Hf2TiCN2 (P-3m1, trigonal), on the lattice of Hf2ZrCN2 by RPBE => electronic DOS in a window of about ±0.2 eV centered on the Fermi energy 0.363 states/eV per atom
CsCdH3 (Pm-3m, cubic) by PBE+D3 => electronic DOS in a window of about ±0.2 eV centered on the Fermi energy 0.072 states/eV per atom
NiAs-type palladium antimonide by GGA-PBEsol (remark: doubtful) => electronic DOS in a window of about ±0.2 eV centered on the Fermi energy 0.466 states/eV per atom, average Fermi velocity 7.599 10⁵ m/s
SrAg2Sn2 (I4/mmm) by rev-vdW-DF2 => electronic DOS in a window of about ±0.2 eV centered on the Fermi energy 0.342 states/eV per atom
W2IrAg (Pmm2, orthorhombic) by r²SCAN => electronic DOS in a window of about ±0.2 eV centered on the Fermi energy 0.623 states/eV per atom, average Fermi velocity 4.112 10⁵ m/s, G_H 122.7 GPa, isotropic Young's modulus in the Voigt–Reuss–Hill (VRH) scheme 321.9 GPa, Drude ħω_p (rms average over x, y and z) 4.845 eV, directionally averaged resistivity–mean free path product 10.24 10⁻¹⁶ Ω m²
TaMo2N3 (P-62m) by LDA => electronic DOS in a window of about ±0.2 eV centered on the Fermi energy 0.526 states/eV per atom
gamma-titanium aluminide (P4/mmm, tetragonal), at 5 GPa by vdW-DF-cx => electronic DOS in a window of about ±0.2 eV centered on the Fermi energy 0.874 states/eV per atom, average Fermi velocity 3.804 10⁵ m/s, Drude ħω_p (rms average over x, y and z) 5.054 eV, basal-plane Drude plasma energy ħω_p 5.230 eV, c-axis Drude plasma frequency 4.683 eV, directionally averaged resistivity–mean free path product 8.378 10⁻¹⁶ Ω m²
nickeline (nickel arsenide) (P6_3/mmc, hexagonal) by WC => electronic DOS in a window of about ±0.2 eV centered on the Fermi energy 0.551 states/eV per atom, average Fermi velocity 5.763 10⁵ m/s
ZrPt3 (P6_3/mmc, hexagonal), on the lattice of ZrNi3 by GGA-PBE (remark: doubtful) => electronic DOS in a window of about ±0.2 eV centered on the Fermi energy 0.096 states/eV per atom
Ti2NbCN2 (P3m1, trigonal) by r²SCAN => electronic DOS in a window of about ±0.2 eV centered on the Fermi energy 0.361 states/eV per atom, G_H 194.0 GPa, isotropic Young's modulus in the Voigt–Reuss–Hill (VRH) scheme 477.0 GPa, elastic stiffness c11 544.3 GPa, elastic stiffness c12 156.4 GPa, elastic stiffness c13 181.2 GPa
W2TaC3 (P-6m2, hexagonal) by r²SCAN => electronic DOS in a window of about ±0.2 eV centered on the Fermi energy 0.338 states/eV per atom, G_H 239.1 GPa, isotropic Young's modulus in the Voigt–Reuss–Hill (VRH) scheme 589.0 GPa, elastic stiffness c11 653.5 GPa, elastic stiffness c12 226.2 GPa, elastic stiffness c13 159.2 GPa
fcc platinum by GGA-PBE => electronic DOS in a window of about ±0.2 eV centered on the Fermi energy 1.873 states/eV per atom, average Fermi velocity 4.122 10⁵ m/s, G_H 52.41 GPa, isotropic Young's modulus in the Voigt–Reuss–Hill (VRH) scheme 147.0 GPa, elastic stiffness c11 308.6 GPa, elastic stiffness c12 222.0 GPa [experiment: shear modulus = 63.12 GPa (298 K), Young's modulus = 170 GPa (fcc), C11 = 346.7 GPa (fcc, 298 K), C12 = 250.7 GPa (single crystal, 300 K)]
β-brass (CuZn) by r²SCAN+SOC => electronic DOS in a window of about ±0.2 eV centered on the Fermi energy 0.235 states/eV per atom, average Fermi velocity 14.01 10⁵ m/s
Na2PdH2 (I4/mmm, tetragonal) by GGA-PBE => electronic DOS in a window of about ±0.2 eV centered on the Fermi energy 0.081 states/eV per atom, Drude ħω_p (rms average over x, y and z) 2.112 eV, basal-plane Drude plasma energy ħω_p 2.546 eV, c-axis Drude plasma frequency 0.652 eV, directionally averaged resistivity–mean free path product 62.36 10⁻¹⁶ Ω m², ρλ figure of merit for basal-plane transport 43.05 10⁻¹⁶ Ω m²
TiWRhCu (P4mm) by r²SCAN => electronic DOS in a window of about ±0.2 eV centered on the Fermi energy 0.689 states/eV per atom, average Fermi velocity 2.844 10⁵ m/s, Drude ħω_p (rms average over x, y and z) 3.711 eV, basal-plane Drude plasma energy ħω_p 4.065 eV, c-axis Drude plasma frequency 2.875 eV, directionally averaged resistivity–mean free path product 12.75 10⁻¹⁶ Ω m²
δ′-niobium nitride by PW91 => electronic DOS in a window of about ±0.2 eV centered on the Fermi energy 0.199 states/eV per atom, average Fermi velocity 4.700 10⁵ m/s
TiW2 (I4/mmm, tetragonal) by GGA-PBEsol => electronic DOS in a window of about ±0.2 eV centered on the Fermi energy 0.935 states/eV per atom, average Fermi velocity 4.458 10⁵ m/s, G_H 64.77 GPa, isotropic Young's modulus in the Voigt–Reuss–Hill (VRH) scheme 177.5 GPa, elastic stiffness c11 357.8 GPa, elastic stiffness c12 166.9 GPa
TaWMo (I4mm, tetragonal) by r²SCAN => electronic DOS in a window of about ±0.2 eV centered on the Fermi energy 0.357 states/eV per atom, average Fermi velocity 8.240 10⁵ m/s, Drude ħω_p (rms average over x, y and z) 6.757 eV, basal-plane Drude plasma energy ħω_p 7.000 eV, c-axis Drude plasma frequency 6.243 eV, directionally averaged resistivity–mean free path product 9.885 10⁻¹⁶ Ω m²
rock-salt LaSe (Fm-3m) by rev-vdW-DF2 => electronic DOS in a window of about ±0.2 eV centered on the Fermi energy 0.532 states/eV per atom, average Fermi velocity 8.048 10⁵ m/s
IrCu (P4/mmm, tetragonal) by GGA-PBEsol => electronic DOS in a window of about ±0.2 eV centered on the Fermi energy 1.498 states/eV per atom, average Fermi velocity 3.499 10⁵ m/s, G_H 84.65 GPa, isotropic Young's modulus in the Voigt–Reuss–Hill (VRH) scheme 229.2 GPa, elastic stiffness c11 404.6 GPa, elastic stiffness c12 205.8 GPa
LaGa6 (Pm-3m, cubic) by MS2 (remark: doubtful: the average over energy may be far from the value at the Fermi level itself, and can even change the other way) => electronic DOS in a window of about ±0.2 eV centered on the Fermi energy 0.622 states/eV per atom
cubic ReO3 (Pm-3m), +2.4% biaxial strain in the (001) plane by GGA-PBEsol (remark: doubtful) => electronic DOS in a window of about ±0.2 eV centered on the Fermi energy 0.229 states/eV per atom
epsilon-titanium hydride (I4/mmm, tetragonal), at 12 GPa by GGA-PBEsol => electronic DOS in a window of about ±0.2 eV centered on the Fermi energy 0.290 states/eV per atom, average Fermi velocity 2.924 10⁵ m/s, G_H 38.55 GPa, isotropic Young's modulus in the Voigt–Reuss–Hill (VRH) scheme 108.5 GPa, elastic stiffness c11 315.7 GPa, elastic stiffness c12 139.6 GPa
Zn3Ga2 (R-3m, rhombohedral) by WC => electronic DOS in a window of about ±0.2 eV centered on the Fermi energy 0.356 states/eV per atom
WC-type molybdenum monocarbide, -0.75% uniaxial strain along [11-20] by LDA => electronic DOS in a window of about ±0.2 eV centered on the Fermi energy 0.208 states/eV per atom, average Fermi velocity 5.767 10⁵ m/s
TaWVRu (F-43m, cubic) by LDA => electronic DOS in a window of about ±0.2 eV centered on the Fermi energy 0.619 states/eV per atom, average Fermi velocity 3.049 10⁵ m/s
CsCl-type VRu by optB88-vdW => electronic DOS in a window of about ±0.2 eV centered on the Fermi energy 1.666 states/eV per atom, average Fermi velocity 2.990 10⁵ m/s
Pd2BC2 (I4/mmm, tetragonal) by LDA => electronic DOS in a window of about ±0.2 eV centered on the Fermi energy 0.353 states/eV per atom
AuCu3-type ScGa3, -2.25% biaxial strain in the (111) plane by r²SCAN => electronic DOS in a window of about ±0.2 eV centered on the Fermi energy 0.401 states/eV per atom, Drude ħω_p (rms average over x, y and z) 6.912 eV, basal-plane Drude plasma energy ħω_p 6.763 eV, c-axis Drude plasma frequency 7.201 eV, directionally averaged resistivity–mean free path product 9.694 10⁻¹⁶ Ω m², ρλ figure of merit for basal-plane transport 10.30 10⁻¹⁶ Ω m²
AgInSe2 (R-3m), on the lattice of NaInSe2 by GGA-PBE => electronic DOS in a window of about ±0.2 eV centered on the Fermi energy 0.263 states/eV per atom, average Fermi velocity 3.746 10⁵ m/s
Ti2In (I4/mmm), on the lattice of Ti2Cd by PBE+SOC => electronic DOS in a window of about ±0.2 eV centered on the Fermi energy 1.114 states/eV per atom, average Fermi velocity 2.840 10⁵ m/s
B1 scandium nitride, -3.6% biaxial strain in the (001) plane by AM05 => electronic DOS in a window of about ±0.2 eV centered on the Fermi energy 0.039 states/eV per atom, strain energy per atom 50.16 meV/atom, avg. in-plane stress (+ = tension) -21.53 GPa